[DFT-r2SCAN] beta-Si₃N₄, C–B complex (C(Si)–B(Si)), charge-state-specific ground-state geometry (remark: the supercell may bias an open shell's anisotropy; not checked against measurements): lowest principal value of the elastic dipole (positive if it expands the crystal) (charge 0) = -31.4 eV, middle principal value of the elastic dipole (positive if it expands the crystal) (charge 0) = -19.9 eV, highest principal value of the elastic dipole (positive if it expands the crystal) (charge 0) = -4.2 eV
[DFT-PBEsol] HfO2 (Pca21), interstitial F, in the lowest form on its migration path (remark: not checked against measurements): lowest principal value of the elastic dipole (positive if it expands the crystal) (charge -1, Fermi level at the valence band top) = 2.1 eV, middle principal value of the elastic dipole (positive if it expands the crystal) (charge -1, Fermi level at the valence band top) = 6.9 eV, highest principal value of the elastic dipole (positive if it expands the crystal) (charge -1, Fermi level at the valence band top) = 16.1 eV